Computed values

With LDA, we obtain for wurtzite GaN co-doped with Ca (4.17% of cation sites) and Ta (2.08% of cation sites) (zero stress, one Ga45Ca2TaN48 special quasirandom structure (SQS)) (remark: not checked against measurements) a unit-cell edge length a of 3.182 angstrom and a lattice parameter c of 5.166 angstrom.
Calculations on wurtzite AlN co-doped with Mg (25% of cation sites) and Ta (12.5% of cation sites) ((0001) film, in-plane biaxial strain -1%, a single quasi-random Al30Mg12Ta6N48 configuration) with PBEsol (remark: not checked against measurements) yield a unit-cell edge length a of 3.194 angstrom and a lattice parameter c of 5.103 angstrom.
With LAK on r2SCAN geometries, we obtain for a Zn atom (bonded to 4 O; 2.95 Å from the defect) at an O vacancy holding one H (charge +1; as H on metal; the missing O was bonded to 1 In, 1 Ga and 1 Zn; nearest metals In at 1.8 Å, Zn at 2.5 Å, Ga at 2.6 Å, In at 3.2 Å and Zn at 3.4 Å) in a-In–Ga–Zn–O with cation ratio In:Ga:Zn = 1:1:4 (remark: such values missed their lab check; a learned potential made the glass) a ⁶⁷Zn C_Q of 26.6 MHz.
Calculations on the reaction Ni(CO)(g) → Ni(g) + CO(g) with ωB97M-V//ωB97X-D3(BJ) (remark: not checked against measurements; unsure, as CCSD(T) disagrees; the double hybrid and the other functionals disagree) yield a bond dissociation energy at 0 K of 1.29 eV.
Calculations on CH3C(CH2)CH2_ads → TMM_ads + H_ads on the (111) face of Cu (tmm: trimethylenemethane) with harmonic transition-state theory on rev-vdW-DF2 (remark: this method missed its lab check on barriers) yield a log10 of the forward rate constant in s⁻¹ at 200 °C of 2.8, a log10 of the forward rate constant in s⁻¹ at 300 °C of 4.5, a log10 of the forward rate constant in s⁻¹ at 400 °C of 5.7 and a 300 °C reverse rate constant per site at unit coverages, log10(k/s⁻¹) of 7.5.
With transition-state theory on r2SCAN-D4//PBE0-D3(BJ), we obtain for the gas-phase reaction BH2(OEt) → BH + EtOH (remark: not checked against measurements; the saddle lies below the separated products; the program warned about an electronic state) a log10 of the high-pressure-limit rate constant in s⁻¹ at 200 °C of -40.1, a log10 of the high-pressure-limit rate constant in s⁻¹ at 300 °C of -30.0 and a log10 of the high-pressure-limit rate constant in s⁻¹ at 400 °C of -23.0.
With PBEsol, we obtain for a 6-atom Ag cluster on bare wurtzite ZnO(10-10) (unreacted with the surface) (remark: the same calculation in r2SCAN+rVV10 missed its lab check) an energy of the heaped or upright form less the flat-lying form of -0.06 eV.
With HSE06 on r2SCAN+rVV10 geometries, we obtain for α-PbO2-type TiO2 with 1 Ga for Ti and 1 Cl for O in 8 formula units (lowest arrangement found, stress-free, space group P1) (remark: not checked against measurements; the α-PbO2-type cell's phonons weren't tested) a theoretical energy band gap of 4.02 eV.
Calculations on As on Zr's site at the I2 stacking fault on (0001) in Zr in P63/mmc with r2SCAN yield a nearest-neighbour distance of As at the site closest to the fault plane of 3.08 angstrom, a dNN(As) far from the fault of 3.097 angstrom and a relaxation volume far from the fault of -12.9 Å3.
With r2SCAN + Boltzmann transport with electron-phonon scattering, we obtain for fcc elemental lead (remark: this method missed its lab check on Hall coefficients for a constant mean free path; the phonons aren't converged) a normal Hall coefficient at 295 K (low field, negative for n-type conduction) of 0.896 ×10⁻¹⁰ m³/C and a Hall mobility limited by electron-phonon scattering at T = 295 K of 5.0 cm²/(V s).
Calculations on the surface reaction Si3H8_ads → SiH3SiHSiH3_ads + H_ads on CoSi2(110), Co/Si termination with RPBE//rev-vdW-DF2 (remark: a lower path, on which other bonds change too, may exist; it probably has a faster way to split; only an estimate, as no saddle converged; a reactant or product has no intact minimum) yield an apparent activation energy relative to the gas-phase reactant of 0.14 eV.
With ωB97M-V//ωB97X-D3(BJ), we obtain for the gas-phase silylation Ti(N(CH3)2)2Cl2 + SiH4 → Ti(N(CH3)2)2(SiH3)Cl + HCl (remark: not checked against measurements) a ΔH‡ (298 K, singlet path, vs. separated reactants) of 194.4 kJ mol⁻¹.
With optB88-vdW//r2SCAN+rVV10, we obtain for the reaction O-H* + SiH3(NiPr2) → O-SiH3* + HNiPr2 (SiH3(NiPr2) = (diisopropylamino)silane) on methylated amorphous SiO2 with 2.8 Si-CH3/nm² and 1.4 OH/nm² (model of SiOCH) (1.45 nm² periodic slab model) (remark: not checked against measurements; one patch of a glass that a learned potential made; the slab may have a lower form) a final-state energy with products adsorbed, relative to reactants at infinite separation of -1.43 eV, an E(separated products) − E(separated reactants) of -0.85 eV and a desorption energy of the gaseous by-product of 0.58 eV.
Calculations on Al-doped, O-deficient tetragonal ZrO2 (P42/nmc) with Al on 18.8% of cation sites and compensating vacancies on 4.69% of O sites (zero stress, one Zr26Al6O61 special quasirandom structure (SQS)) with PBEsol (remark: the same calculation in r2SCAN+rVV10 missed its lab check; the polar phase is strongly distorted; the tetragonal cell is distorted, and is tetragonal only on average) yield an E − E_Pca2_1 of -81.5 meV per formula unit.
Calculations on gaseous ScCl (name: scandium monochloride) with binary-encounter-Bethe (BEB) theory on Hartree-Fock orbitals with an ωB97M-V threshold (remark: not checked against measurements; its ionization threshold is unsure; Hartree-Fock's electronic state may differ from DFT's; a ground state's spin is unsure; spin-contaminated) yield an electron-impact total ionization cross section (TICS) at 50 eV of 7.89 Å², an electron-impact total ionization cross section (TICS) at 70 eV of 7.82 Å², an electron-impact total ionization cross section (TICS) at 100 eV of 7.28 Å², an electron-impact total ionization cross section (TICS) at 200 eV of 5.51 Å², an electron-impact total ionization cross section (TICS) at 500 eV of 3.15 Å² and an electron-impact total ionization cross section (TICS) at 1000 eV of 1.89 Å².
With HSE06, we obtain for interstitial hydrogen near the interface between amorphous Al2O3 and the underlying amorphous InGa3Zn2O8 (host a-Al2O3, depth from interface 1: 2.6 Å, bonded neighbors: 1 O at q = +1, 1 Al at q = -1) (remark: one site in one model; this method missed its lab check) an effective correlation energy U for defect charge q = 0 of -3.49 eV.